Simulation summary

[DFT (r2SCAN)] PdAuGa4 [P4/mmm]: nearest neighbours (Pd–Ga) = 2.56 Å, nearest neighbours (Au–Ga) = 2.64 Å
[r2SCAN+U+rVV10] Br₈RbV₂ [P1̄, No. 2]: nearest neighbours (V–Br) = 2.30 Å, nearest neighbours (Rb–Br) = 3.47 Å
[DFT (r2SCAN)] Ca2FeSn2 [C2/m]: nearest neighbours (Fe–Sn) = 2.65 Å, nearest neighbours (Ca–Sn) = 3.17 Å
[DFT (r2SCAN)] BaLaO₆RuZn [I4̄, No. 82]: nearest neighbours (Ru–O) = 1.96 Å, nearest neighbours (Zn–O) = 2.08 Å, nearest neighbours (La–O) = 2.49 Å, nearest neighbours (Ba–O) = 2.71 Å
[r2SCAN+rVV10] AlCl₆LiRb₂ [Fm3̄m, No. 225]: nearest neighbours (Al–Cl) = 2.33 Å, nearest neighbours (Li–Cl) = 2.56 Å, nearest neighbours (Rb–Cl) = 3.46 Å
[r2SCAN+rVV10] Ba₂Na₃Se₆U [C2/m, No. 12]: nearest neighbours (U–Se) = 2.75 Å, nearest neighbours (Na–Se) = 2.98 Å, nearest neighbours (Ba–Se) = 3.20 Å
[DFT (r2SCAN)] Zr10CoBi6 [P-31m]: nearest neighbours (Zr–Co) = 2.53 Å, nearest neighbours (Zr–Zr) = 2.97 Å, nearest neighbours (Zr–Bi) = 2.99 Å
[DFT (r2SCAN)] CdO₅PTl [C2/c, No. 15]: nearest neighbours (P–O) = 1.54 Å, nearest neighbours (Tl–O) = 2.04 Å, nearest neighbours (Cd–O) = 2.11 Å
[DFT (r2SCAN)] A15 Nb3Pt [Pm-3n]: nearest neighbours (Nb–Nb) = 2.59 Å, nearest neighbours (Nb–Pt) = 2.89 Å
[DFT (r2SCAN)] B₂Fe₂Tm [I4/mmm, No. 139]: nearest neighbours (B–B) = 2.07 Å, nearest neighbours (Fe–B) = 2.17 Å, nearest neighbours (Tm–B) = 2.65 Å
[DFT (r2SCAN)] Ag₂CuLa₂ [Amm2, No. 38]: nearest neighbours (Cu–Ag) = 2.64 Å, nearest neighbours (La–Cu) = 3.09 Å, nearest neighbours (La–Ag) = 3.12 Å
[DFT (r2SCAN)] SnV [I4/mmm, No. 139]: nearest neighbours (V–V) = 2.62 Å, nearest neighbours (V–Sn) = 2.82 Å